Computed values

HSE06-D3(BJ)//r²SCAN+rVV10 gives the reaction O-H* + RuCpEt(CO)2 → O-RuEt(CO)2* + CpH (RuCpEt(CO)2 = dicarbonyl(cyclopentadienyl)(ethyl)ruthenium) on a-SiO2 (4.1 OH/nm²) (1.45 nm² cell) (remark: r2SCAN+rVV10 missed its lab check on barriers; one patch of a glass that a learned potential made; the reference surface relaxed to a lower form; the slab has a lower form) an apparent activation energy relative to the separated reactants of 0.48 eV. rev-vdW-DF2//r²SCAN+rVV10 predicts that the reaction [C5H14NSi]* + Hf(NMe2)4 → NMe2* + [C5H14NSi]Hf(NMe2)3* (Hf(NMe2)4 = tetrakis(dimethylamido)hafnium) at a full inhibitor layer of (dimethylamino)trimethylsilane (bound by SiMe3(NMe2) → SiC5H14N* + ½ H2; 2.0 per nm²) on clean (110) facet of W (1.48 nm² cell) (remark: not checked against measurements) has an apparent activation energy relative to the separated reactants of 1.95 eV, an energy barrier with respect to the adsorbed state of 2.52 eV and an energy of the adsorbed products relative to the separated reactants of 0.44 eV. rev-vdW-DF2//r²SCAN+rVV10 gives the reaction N-H* + Hf(NMe2)4 → N-Hf(NMe2)3* + HNMe2 (Hf(NMe2)4 = tetrakis(dimethylamido)hafnium) at a full inhibitor layer of acetylacetone (enol) (bound by Hacac + NH2* → C5H7O2* + NH3; 3.4 per nm²) on amorphous Si3N4 film surface with NH2 and NH site densities of 4.3 and 4.3 nm⁻², respectively (1.16 nm² cell) (remark: not checked against measurements; from a constrained structure, not a true saddle; its edge-sharing tetrahedra may be unusually reactive; one patch of a glass that a learned potential made; the slab has a lower form) an apparent activation energy relative to the separated reactants of 5.16 eV, an energy barrier with respect to the adsorbed state of 6.01 eV and a shift of the transition-state energy by the inhibitor, inhibited less uninhibited surface, each at its best site of 5.79 eV. HSE06-D3(BJ)//r²SCAN+rVV10 predicts that the reaction O-H* + HfCp2Me2 → O-Hf(C5H5)2Me* + CH4 (HfCp2Me2 = bis(cyclopentadienyl)dimethylhafnium) at a full inhibitor layer of aniline (bound by aniline + OH* → C6H6N* + H2O; 4.2 per nm²), less one molecule per cell, on amorphous HfO2 with 6.7 OH per nm² (1.19 nm² cell) (remark: not checked against measurements; one patch of a glass that a learned potential made) has an apparent activation energy relative to the separated reactants of 1.33 eV, an energy barrier with respect to the adsorbed state of 2.19 eV and a shift of the transition-state energy by the inhibitor, inhibited less uninhibited surface, each at its best site of 1.81 eV. ωB97M-V//r²SCAN+rVV10 gives the reaction Mo(MeCp)(CO)2(NO) → Mo(MeCp)(CO)(NO)* + CO (Mo(MeCp)(CO)2(NO) = dicarbonyl(methylcyclopentadienyl)(nitrosyl)molybdenum) at a full inhibitor layer of (dimethylamino)trimethylsilane (bound by SiMe3(NMe2) + H* → SiC3H9* + C2H7N; 2.7 per nm²) on a-Al2O3 (7.2 OH/nm²) (1.11 nm² cell) (remark: not checked against measurements; an unconfirmed saddle; one patch of a glass that a learned potential made; the slab has a lower form) an apparent activation energy relative to the separated reactants of 1.22 eV, an energy barrier with respect to the adsorbed state of 2.08 eV and a shift of the transition-state energy by the inhibitor, inhibited less uninhibited surface, each at its best site of 1.41 eV. rev-vdW-DF2//r²SCAN+rVV10 predicts that the reaction Ru(EtCp)2 → C14H17Ru* + H* (by C-H scission; Ru(EtCp)2 = bis(ethylcyclopentadienyl)ruthenium) at a full inhibitor layer of bis(dimethylamino)dimethylsilane (bound by SiMe2(NMe2)2 → SiC6H17N2* + ½ H2; 1.9 per nm²), less one molecule per cell, on clean (0001) facet of Ru (1.57 nm² cell) (remark: not checked against measurements; an unconfirmed saddle) has an apparent activation energy relative to the separated reactants of -0.34 eV, an energy barrier with respect to the adsorbed state of 0.66 eV and a shift of the transition-state energy by the inhibitor, inhibited less uninhibited surface, each at its best site of 1.50 eV. rev-vdW-DF2//r²SCAN+rVV10 predicts that the reaction SiH3(NiPr2) → SiH2(NiPr2)* + H* (SiH3(NiPr2) = (diisopropylamino)silane) at a full inhibitor layer of butanethiol (bound by BuSH → C4H9S* + ½ H2; 5.9 per nm²) on clean (110) facet of Mo (1.54 nm² cell) (remark: not checked against measurements; the inhibitors move aside, over an unknown barrier; the top may be a constrained point on the way into the layer) has an apparent activation energy relative to the separated reactants of 3.31 eV.